crystal, symmetry, case, theory, result
PtTiO4, I41md, -, r²SCAN, highest phonon frequency 780 cm-1; highest longitudinal phonon frequency at gamma 779 cm-1; mean phonon frequency 399 cm-1; Debye temperature of the mean phonon frequency 766 K; widest phonon gap 85 cm-1; zero point energy 74.3 meV/atom
trigonal CNb₂, P-3m1, at 600 K, r²SCAN, median speed (heat carriers along the best direction) 2.1 km/s; median lifetime (heat carriers along the best direction) 18 ps
monoclinic CaNiO₆Ru, C2, at 300 K, r2SCAN+U, median speed (heat carriers along the best direction) 2.9 km/s; median lifetime (heat carriers along the best direction) 5.4 ps
tetragonal AgCdCuSe₄Sn, I-4, n-type carriers, HSE06 with spin–orbit coupling, "highest power factor over relaxation time (with a coefficient of at least 100 microvolt per K, 600 K) 3.0 ×10¹⁰ W/(m K² s); highest power factor over relaxation time (with a coefficient of at least 100 microvolt per K, 900 K) 7.0 ×10¹⁰ W/(m K² s)"